transition-state theory on ωB97M-V//r2SCAN+rVV10 predicts that the etch step (*Si)SiF3 + H2O(g) → *SiH + SiF3(OH)(g) (H2O breaking the last Si-Si back bond; once the site has reacted with 2 HF) on Si(111) with one H on each top Si atom (surface area of 1.15 nm² per cell) (remark: r2SCAN+rVV10 missed its lab check on barriers; a lower path may exist) has a log10 of the rate of crossing the barrier in s⁻¹ (from the gas at 1 Torr, per free site, 25 °C) of -23.1, a log10 of the rate of crossing the barrier in s⁻¹ (from the gas at 1 Torr, per free site, 250 °C) of -12.2, a log10 of the rate of crossing the barrier in s⁻¹ (from the gas at 1 Torr, per free site, 600 °C) of -6.3, a log10 of the rate constant of crossing the barrier in s⁻¹ (from the adsorbed state, 25 °C) of -17.0 and a log10 of the rate constant of crossing the barrier in s⁻¹ (from the adsorbed state, 250 °C) of -5.0.
transition-state theory on HSE06-D3(BJ)//r2SCAN+rVV10 gives the etch step (*O)2ZrF2 + HF(g) → (*O)ZrF3···*OH (HF adding across the Zr-O back bond; once the site has reacted with 1 HF; Zr in place of the reacting Si atom; the site also has a dative bond to *OH) on hydroxylated α-cristobalite SiO2(101) with 4.9 single silanols per nm² (surface area of 1.63 nm² per cell) (remark: r2SCAN+rVV10 missed its lab check on barriers) a log10 of the rate of crossing the barrier in s⁻¹ (from the gas at 1 Torr, per free site, 600 °C) of 4.6, a log10 of the rate constant of crossing the barrier in s⁻¹ (from the adsorbed state, 25 °C) of 10.5, a log10 of the rate constant of crossing the barrier in s⁻¹ (from the adsorbed state, 250 °C) of 11.6 and a log10 of the rate constant of crossing the barrier in s⁻¹ (from the adsorbed state, 600 °C) of 12.3.